Simulation summary

| Crystal | Space group | Functional | Remark | net spin moment [Bohr magnetons per atom] |
|---|---|---|---|---|
| Rb3Er(PO4)2 | P-3m1 | DFT (r2SCAN) | 4f moments left out | 0.00 |